| crystal | case | method | remark | result |
|---|---|---|---|---|
| amorphous indium gallium zinc oxide with an atomic ratio of In:Ga:Zn = 4:1:1 | O atom (neighbours Zn at 2.02 Å (which has 5 O), In at 2.15 Å (6 O), In at 2.17 Å (6 O), In at 2.20 Å (5 O)), quenched configuration 4, free of defects, after an energy-lowering rearrangement, broadening width 1 eV, measured ZnO peak used as the energy calibration standard | r²SCAN with half a core hole | such values missed their lab check; a learned potential made the glass | O K-edge absorption onset at a cross section of 0.25 Mb 531.83 eV; normalized first moment of the O K-edge XAS spectrum over 528–548 eV 538.66 eV; energy of the 1st of 2 peaks in the oxygen K-edge X-ray absorption spectrum 534.9 eV; energy position of oxygen K-edge XANES peak 2 of 2 536.8 eV |
| 180° domain wall on (010) in polar orthorhombic (Pca21) Hf0.5Zr0.5O2 | with the tetragonal pattern kept and the polar layers shifted by half a cell, cations ordered in planes that alternate along c, at -3% biaxial strain across the polar axis | GGA-PBEsol | not checked against measurements | domain wall energy per unit area 369.5 mJ/m²; energy barrier for collective wall migration by one step (O remains in its cation tetrahedron) 54.0 mJ/m²; change in polarization across the wall, with oxygen staying in its cation tetrahedron 127.9 μC/cm2 |